When Pca21 HfO2(100) on a P41212 SiO2(001) substrate is calculated with r²SCAN+rVV10 with HSE06 band edges, the valence offset (film less substrate) is 1.60 eV and the conduction offset (film less substrate) is 0.09 eV.

We ran r²SCAN+rVV10 with HSE06 band edges on P-3m1 Sm2O2Se(01-11) on Imma SiB3(110) (remark: 4f levels left out) and found that its valence offset (film less substrate) is -0.96 eV and its conduction offset (film less substrate) is -0.17 eV.

When P-3m1 TiS2(0001) on Cmc21 Mg2PN3(100) is calculated with r²SCAN+rVV10 with HSE06 band edges, the valence offset (film less substrate) is 0.52 eV and the conduction offset (film less substrate) is -4.02 eV.

When Fm-3m Li2Te(111) on a P21/m In6S7(001) substrate is calculated with r²SCAN+rVV10 with HSE06 band edges, the valence offset (film less substrate) is 0.42 eV and the conduction offset (film less substrate) is 2.64 eV.

We ran HSE on I-42d AgGaS2(110) on an I-42d CdSiAs2(110) substrate (remark: this method missed its lab check) and found that its valence offset (film less substrate) is -0.90 eV and its conduction offset (film less substrate) is -0.08 eV.

We ran r²SCAN+rVV10 with HSE06 band edges on Pnma MoO3(100) on a Fm-3m Rb2SnCl6(111) substrate and found that its valence offset (film less substrate) is -1.78 eV and its conduction offset (film less substrate) is -2.35 eV.

When F-43m InAs(110) on an I-42d AgAlTe2(110) substrate, coincidence cell 2 is calculated with HSE (remark: this method missed its lab check), the valence offset (film less substrate) is 0.22 eV and the conduction offset (film less substrate) is -1.46 eV.

We ran r²SCAN+rVV10 with HSE06 band edges on Pnma SrCaGe(001) on an I4/mmm La2O2Te(101) substrate and found that its valence offset (film less substrate) is 1.73 eV and its conduction offset (film less substrate) is -0.03 eV.